DFT results

| crystal | system | method | remark | Fermi-level-independent charge state in the band gap of amorphous InGaZnO4 [e] |
|---|---|---|---|---|
| Sn_Ga+F near the a-SiO2/a-InGaZnO4 interface (model 2) | 2.5 Å into the amorphous InGaZnO4 from interface 1 | r2SCAN | one site in one model; shallow levels aren't counted | 0.00 |